{"formula": "Pd3Ag2Se2", "sg": "C2/m", "xc": "r²SCAN", "distance between the nearest palladium and selenium atoms [Å]": 2.51, "distance between the nearest palladium and silver atoms [Å]": 2.80}
{"formula": "BeLaN₃Ti", "sg": "P2₁/m, #11", "xc": "r²SCAN", "mh* along [101] [m_e]": 0.36, "b-axis hole mass mh,b [m_e]": 2.1, "mh* at 2° from [101̄] [m_e]": 3.8}
{"formula": "AsC₂SbV₄", "sg": "P6̄m2, #187", "xc": "r²SCAN", "Sb 5p PDOS per atom integrated over occupied states": 3.5, "DOS-weighted average of E − EF over occupied Sb 5p states [eV]": -4.32, "As 4s PDOS per atom integrated over occupied states": 1.6, "DOS-weighted average of E − EF over occupied As 4s states [eV]": -11.96, "As 4p PDOS per atom integrated over occupied states": 3.6, "DOS-weighted average of E − EF over occupied As 4p states [eV]": -4.21}
{"formula": "I₄SnSr₄", "sg": "C2/m, #12", "xc": "HSE", "calculated energy gap [eV]": 0.70}
{"formula": "Y6Ru5Cu", "sg": "Cmmm", "xc": "r²SCAN", "reflectance (λ = 450 nm) [%]": 40, "reflectance (λ = 550 nm) [%]": 47, "reflectance (λ = 633 nm) [%]": 52, "reflectance (λ = 650 nm) [%]": 53}
{"formula": "Al₂IrSr", "sg": "Cmcm, #63", "xc": "r²SCAN", "ωp [eV]": 4.15, "√⟨v_F²⟩ [×10⁵ m/s]": 5.99, "ρ0 × λ [×10⁻¹⁶ Ω m²]": 18.6, "minimum plasma frequency [eV]": 1.89, "largest principal plasma frequency [eV]": 5.03, "ρλ product along the best axis [×10⁻¹⁶ Ω m²]": 13.1}
{"formula": "Na₂(NH₃)₃BC₃N₃", "sg": "Cmc2₁, #36", "xc": "r²SCAN+rVV10", "B 2p PDOS per atom integrated over occupied states": 2.7, "centre of gravity of the occupied B 2p states with respect to the top of the valence band [eV]": -5.45, "C 2p PDOS per atom integrated over occupied states": 2.3, "centre of gravity of the occupied C 2p states with respect to the top of the valence band [eV]": -5.30, "N 2p PDOS per atom integrated over occupied states": 4.0, "centre of gravity of the occupied N 2p states with respect to the top of the valence band [eV]": -5.61}
{"formula": "O₇P₂Sn", "sg": "P1̄, #2", "xc": "r²SCAN", "average partial charge on tin by Bader partitioning [e]": 2.79, "average partial charge on phosphorus by Bader partitioning [e]": 3.92, "average partial charge on oxygen by Bader partitioning [e]": -1.52}
{"formula": "CCuHf₃", "sg": "Cmcm, #63", "xc": "r²SCAN", "ΔEf [eV atom⁻¹]": -0.56}
{"formula": "Rh₃TaTi₂", "sg": "P2/m, #10", "xc": "r²SCAN", "distance between the nearest titanium and rhodium atoms [Å]": 2.62, "distance between the nearest tantalum and rhodium atoms [Å]": 2.73}
{"formula": "CdCl₂Cu₂O₈Te₃", "sg": "P2/c, #13", "xc": "HSE", "calculated energy gap [eV]": 3.89}
{"formula": "Cl₁₀LiNb₂OTe₄", "sg": "P1, #1", "xc": "r²SCAN+rVV10", "ωp [eV]": 0.91, "√⟨v_F²⟩ [×10⁵ m/s]": 2.18, "ρ0 × λ [×10⁻¹⁶ Ω m²]": 139, "minimum plasma frequency [eV]": 0.20, "largest principal plasma frequency [eV]": 1.55, "ρλ product along the best axis [×10⁻¹⁶ Ω m²]": 50.0}